Computed values

When AgCuRu2 (Pmmm, no. 47) is calculated with DFT-r2SCAN, the theoretical E_gap is 0.00 eV.